{"compound": "amorphous InGaZnO4", "system": "Ga atom (bonded to 5 O; to 4 O without the defect; 3.90 Å from the defect) at interstitial H (charge -1; as H on metal; nearest metals Ga at 1.7 Å, Zn at 1.8 Å, Ga at 2.9 Å, Zn at 2.9 Å and Ga at 3.2 Å)", "method": "LAK on r2SCAN geometries", "remark": "such values missed their lab check; a learned potential made the glass; usually not the lowest form at this charge", "quadrupole coupling C_Q of ⁷¹Ga [MHz]": 27.1}
{"compound": "methylated a-SiO2 slab modeling SiOCH, bearing 2.8 Si-CH3 groups and 1.4 OH groups per nm²", "system": "tricarbonyl(trimethylenemethane)ruthenium adsorbed on a full inhibitor layer of octylphosphonic acid (bound by OctPO3H2 + OH* → PC8H18O3* + H2O; 0.7 per nm²), at a gas pressure of 10 Pa, in a 1.45 nm² simulation cell", "method": "transition-state theory on rev-vdW-DF2//r2SCAN+rVV10", "remark": "not checked against measurements; one patch of a glass that a learned potential made; the slab may have a lower form; with estimated vibrations", "log10 of the equilibrium fractional coverage by the intact molecule, ignoring reactions (250 °C)": -9.0}